Computed values

PBEsol run on β-gallium(III) nitride finished: a-axis lattice constant = 4.497 Å, density = 6.117 g/cm³, nearest-neighbor distance averaged over all atoms = 1.947 Å, average distance d_avg from N to the 4 nearest atoms = 1.947 Å; vs experiment: a = 4.503 Å (zinc blende, grown on cubic substrate), density 6.095 g/cm³ (zincblende)